First-principles data

crystal, space group, system, theory, remark, result, experiment
GeSiO4, P-3m1, at 2 GPa, PBE, doubtful, cell volume per atom 19.3 Å^3/atom, -
InGaSb2, P3m1, pressure: 1 GPa, PBEsol0, -, computed E_gap 0.00 eV, "Ga0.5In0.5Sb (alloy, F-43m) at ambient pressure: band gap = 0.43 eV"
GaAs, P63/mmc, at 8 GPa, PBE+D3(BJ), -, electronic DOS g(EF) 0.371 states/eV per atom, -
Ti5AlI2, I4/mmm, -, LDA, "doubtful: the average over energy may be far from the value at the Fermi level itself, and can even change the other way", density of states within about 0.2 eV of the Fermi energy 1.023 states/eV per atom, -
Al4Se3S, P3m1, (0001) plane strained biaxially by +3%, revPBE+D3(BJ), -, harmonic mean of the directional hole effective masses 0.394 m_0; elastic strain energy 14.10 meV/atom; mean in-plane stress σ∥ (positive = tensile) 3.280 GPa, -
HfPtS4, -, "2D sheet, biaxial in-plane strain ε = +1%", HSE03, -, E_vac − E_CBM 4.97 eV, -
Si2CO6, C2, "+2% uniaxial strain along [010], other dimensions held", SevenNet-l3i5 (machine-learned potential), -, elastic strain energy 2.052 meV/atom; axial stress under uniaxial loading (tensile positive) 3.084 GPa, -
In2SeS, P-6m2, (0001) plane strained biaxially by +1.6%, PBE+D3, -, cell volume per atom 29.2 Å^3/atom, -